Within PBEsol + non-self-consistent spin-orbit coupling on rescaled r2SCAN geometries, an unsupported (01-11) film with a thickness of 0.47 nm, made of N1 Ta2 [P-3m1] (6-atomic-layer slab, both surfaces Ta-terminated, unrelaxed spacing of 0.18 Å to the subsurface N layer, T = 300 K, transport along [2-1-10]) (remark: not checked against measurements; very sensitive to the Fermi level) is found to have a ballistic conductance normalised to width of 2.79 G₀/nm, a ballistic Landauer conductance per cross-sectional area G/A of 0.463 ×10¹⁵ S/m², a per-area ballistic conductance ratio (G/A)/(G/A)_bulk of 0.708 and a conductivity ratio σ/σ_bulk assuming equal, constant relaxation times of 0.386.
Within RPBE on rescaled r2SCAN geometries, an unsupported (0001) film with a thickness of 1.75 nm, made of Si2 Ta1 [P6222] (8 atomic layers thick, [11-20] transport direction, T = 300 K) (remark: not checked against measurements) is found to have a ballistic conductance normalised to width of 11.1 G₀/nm, a ballistic Landauer conductance per cross-sectional area G/A of 0.485 ×10¹⁵ S/m², a per-area ballistic conductance ratio (G/A)/(G/A)_bulk of 1.31 and a conductivity ratio σ/σ_bulk assuming equal, constant relaxation times of 0.999.
A free-standing 1.11 nm thick (001) film of Al3Hf [I4/mmm] (D022 structure, 5 atomic layers, both faces Al-terminated, 300 K, current along [010]) was studied in PBEsol + non-self-consistent spin-orbit coupling on rescaled r2SCAN geometries (remark: not checked against measurements), where its ballistic conductance normalised to width equals 6.46 G₀/nm, its ballistic Landauer conductance per cross-sectional area G/A equals 0.453 ×10¹⁵ S/m², its per-area ballistic conductance ratio (G/A)/(G/A)_bulk equals 0.882 and its conductivity ratio σ/σ_bulk assuming equal, constant relaxation times equals 0.674.